Simulation summary

Calculations on the (0001) surface of InCu3O2 (space group R-3m) (9.8 Å film) with GGA-PBEsol (remark: doubtful: it includes the strain energy of another functional's geometry) yield a surface energy of 0.2 J m⁻².
Calculations on the neutral As self-interstitial in lautite (AsCuS) (24-atom cell) with r2SCAN meta-GGA (remark: doubtful) yield a density of electronic states g(E) within roughly 0.4 eV on either side of the Fermi level of 0.182 states/eV per atom.
With r2SCAN meta-GGA, we obtain for a neutral Ta vacancy (site 1 of 3) in Ta3NbSi4C8 (space group P3m1) (48-atom cell) a density of electronic states g(E) within roughly 0.4 eV on either side of the Fermi level of 0.234 states/eV per atom.
With GGA-PBE, we obtain for the (010) surface of Sc4InN5 (space group Immm) (4.6 Å film) an E_vac − E_CBM of 2.8 eV.
Calculations on ordered GeSe₀.₂₅S₀.₇₅ (space group Pm) with rev-vdW-DF2 yield an atomic volume of 22 Å³ per atom.
With DFT-LDA, we obtain for a neutral Ti-on-Sn antisite (site 1 of 2) in TiSn3O8 (space group C222) (36-atom cell, from the pure elements) (remark: doubtful: it includes the strain energy of another functional's geometry) an E_f of -4.1 eV.
With GGA-PBE, we obtain for the CCr₃N₃Ta (11-20) surface (space group P3m1) (4.1 Å film) (remark: doubtful: it includes the strain energy of another functional's geometry) a surface energy of 2.5 J m⁻².
Calculations on the PdPtSe₄ (010) surface (space group P2₁/c) (8.9 Å film) with GGA-PBE yield a calculated smallest valence-to-conduction band gap at the same k-point of 0.475 eV.
With GGA-PBE, we obtain for the As₂O₆Pb (11-20) surface (space group P-31m) (5.0 Å film) an E_vac − E_CBM of 3.6 eV.
Calculations on the AsGa₃PSb (010) surface (space group Imm2) (8.1 Å film) with HSE06 hybrid DFT yield an IP of 5.0 eV.
Calculations on a sheet of BN (space group Fmm2) (3 layers) with HSE06@PBE yield a calculated bandgap energy of 5.1 eV. Measurements on BN (hexagonal, P63/mmc) find a band gap of 5.9 eV (monolayer, 298 K, approximate value).
With GGA-PBEsol, we obtain for an Al-for-Si substitution in MgO₃Si (space group C2/m) (25% Al) a net μ_spin per cell of 1 Bohr magnetons and a maximum local spin moment of 0.399 Bohr magnetons.
With LAK, we obtain for the GaIn₂Sb₃ (010) surface (space group Imm2) (20.3 Å film) an E_vac − E_CBM of 4.0 eV.
Calculations on the B₂NP (11-20) surface (space group P3m1) (8.6 Å film) with SCAN yield an IP of 4.8 eV.
With r2SCAN meta-GGA, we obtain for a P-for-C substitution in rocksalt CHf (1 in 16) a density of electronic states g(E) within roughly 0.4 eV on either side of the Fermi level of 0.130 states/eV per atom.
With GGA-PBEsol, we obtain for the L11 CuNi (11-20) surface (3.8 Å film) a total magnetic moment per atom of 0.3 μB per atom.
Calculations on C54 Ge₂Ti (space group Fddd) with r2SCAN+rVV10 yield a calculated bandgap energy of 0.0 eV. Experiment gives it a band gap of 0 eV (metallic, no gap).
Calculations on C₂CrNb (space group R-3m) with GGA-PBE yield a density of electronic states g(E) within roughly 0.4 eV on either side of the Fermi level of 0.567 states/eV per atom, a spin polarization near the Fermi level of 32.60 % and a maximum local spin moment of 1.842 Bohr magnetons.
Calculations on the B₃InP₂Sb₂ (11-20) surface (space group R3m) (9.3 Å film) with optB86b-vdW yield an IP of 4.9 eV.
With GGA-PBE, we obtain for Zn3SSeTe (space group P3m1) (remark: without LO-TO splitting) a highest-frequency Γ mode without LO–TO splitting of 295 cm^-1.
Calculations on the (100) surface of Pb2SSe (space group P4/nmm) (6.4 Å film) with TPSS (remark: doubtful: it includes the strain energy of another functional's geometry) yield a surface energy of 0.4 J m⁻².
Calculations on CdMgTe₃Zn (space group Imm2) with DFT-LDA yield a conduction-band effective mass of 0.10 m_e.
Calculations on hexagonal BiNa₃ (space group P6₃/mmc) with r2SCAN meta-GGA yield a heat of formation of -0.4 eV per atom. Measurements on it find a formation enthalpy of -0.493 eV/atom (hexagonal, 298 K).
With GGA-PBE, we obtain for Sn2SiGe3 (space group Imm2) (remark: doubtful) a density of electronic states g(E) within roughly 0.2 eV on either side of the Fermi level of 0.048 states/eV per atom.
With r2SCAN+D4, we obtain for Al2BN3 (space group Cmc21) an atomic volume of 9 Å³ per atom.
With DFT-LDA, we obtain for ScInN2 (space group R-3m) (remark: doubtful: it includes the strain energy of another functional's geometry) a heat of formation of -1.4 eV per atom.
Calculations on the Li₃Sb (11-20) surface (space group P6₃/mmc) (6.8 Å film) with GGA-PBE yield an E_vac − E_CBM of 3.1 eV. When Li3Sb (hexagonal, P63/mmc) is measured, the electron affinity is 2.9 eV (n-type).
Calculations on HfMoN₂ (space group P-6m2) with PET-OMat-S (machine-learned potential) yield a G_VRH of 74.16 GPa, a modulus of elasticity (Hill average) of 202.5 GPa, an elastic stiffness constant C11 of 358.1 GPa, an elastic stiffness constant C12 of 268.2 GPa, an elastic stiffness constant C13 of 127.0 GPa and an elastic stiffness constant C33 of 491.3 GPa.
With DFT-LDA, we obtain for a neutral Zr vacancy defect in Li₂N₂Zr (space group P-3m1) (45-atom cell) (remark: doubtful) a net μ_spin per cell of 0.203 Bohr magnetons and a maximum local spin moment of 0.010 Bohr magnetons.
With r2SCAN meta-GGA, we obtain for a neutral W vacancy defect in Si₄TiW (space group F222) (36-atom cell) an average outward displacement of the defect's nearest neighbors of -0.043 Å and a largest atomic shift in the host crystal of 0.202 Å.
Calculations on the (11-20) surface of Sn2SbCl (space group R-3m) (9.0 Å film) with HSE06 hybrid DFT (remark: doubtful: the step to a band edge, which was taken from another method's bands, may not hold here) yield a calculated bandgap energy of 0.5 eV.
Calculations on a neutral H vacancy defect (site 1 of 2) in H₂LiN (space group C2) (32-atom cell) with GGA-PBE yield an average outward displacement of the defect's nearest neighbors of 0.051 Å and a largest atomic shift in the host crystal of 0.446 Å.